DFT results

formula, space group, functional, remark, net magnetic moment μ [μB/atom]
cubic H6MgNa2Ru, Fm-3m, r2SCAN, -, 0.0
orthorhombic Cd4F7NO3, Pcca, HSE06+D3, -, 0.0
monoclinic tantalum(II) oxide, C2/m, r2SCAN, -, 0.0
Ta2Ni3Pd3, P21/m, r2SCAN, -, 0.0
tetragonal As6SeSi5Ta7, P-4m2, r2SCAN, -, 0.0
monoclinic Hg4S4SrTe, C2, r²SCAN+rVV10, -, 0.0
orthorhombic BMoW, Fmmm, r2SCAN, -, 0.0
tetragonal ferric niobate, I41md, r²SCAN+U, -, 0.0
monoclinic Fe3H8Ni6, C2/m, r2SCAN, -, 0.0
Ti7C6, P-1, r2SCAN, -, 0.0
tetragonal tribarium silicate, I4/mcm, r²SCAN+rVV10, -, 0.0
AlCTa2 MAX phase, -, r2SCAN, -, 0.0
rhombohedral C9CuHf2N2Ta8, R-3m, r2SCAN, -, 0.0
monoclinic CaIr4O18Sr5, Pc, r2SCAN, -, 0.0
cubic PrRhTe, F-43m, r²SCAN+rVV10, 4f moments left out, 0.0
HfTi2Tl2C2, R-3m, r2SCAN, -, 0.0
monoclinic O9TlV3, C2/c, r2SCAN, -, 0.0
CuGa2O2(PO4), C2, HSE06, -, 0.0
orthorhombic CaNi2O4, Cmcm, r2SCAN, the magnetic order is undecided, 0.3
AgPtO(AsO4), C2/c, r²SCANh, -, 0.0
monoclinic K2N6O6Sc3Zr6, Cm, r2SCAN, -, 0.0
orthorhombic sodium tellurate(VI), Pbcn, r2SCAN, -, 0.0
orthorhombic CaNb2Se4, Pbcm, r²SCAN+rVV10, -, 0.0
tetragonal EuO16WZr6, I-4m2, r2SCAN, the magnetic order is undecided, 0.2
rhombohedral Ag3BiNa9Nb3O16, R3m, r²SCANh, -, 0.0
Ag3VO4, C2/c, r2SCAN, -, 0.0
Th13O14Te12, P-3m1, r²SCAN+rVV10, -, 0.0
AcNiO3, Pm-3m, r2SCAN, -, 0.2
tetragonal ordered BeTe0.75Se0.25, I-42m, r²SCAN+rVV10, -, 0.0
rhombohedral Fe5Mn2N6O2, R3m, r2SCAN, -, 0.0
NaScSi2O6, C2/c, PBEsol, -, 0.0
orthorhombic BCrGa, Cmcm, r2SCAN, the magnetic order is undecided, 0.0